Simulation summary

formula  symmetry  method  result
ScFeMnO4  Imma  HSE06  magnetic moment per atom 0.00 μB per atom
Fe3Bi4SbO13  R3m  a learned potential, on a structure that the potential relaxed and DFT didn't  volume after relaxation with a machine-learning interatomic potential instead of DFT 12.87 A^3/atom; ΔEf with both energy and relaxation from an ML potential instead of DFT -1.362 eV/atom; ML-potential decomposition energy (negative if stable, structure relaxed by the potential and not by DFT) 125 meV atom⁻¹